Simulation summary

* cubic CeO₂(110) grown on tetragonal CuGaSe₂(110): r2SCAN+rVV10 with HSE06 band edges valence offset (film less substrate) -2.24 eV, conduction offset (film less substrate) -0.122 eV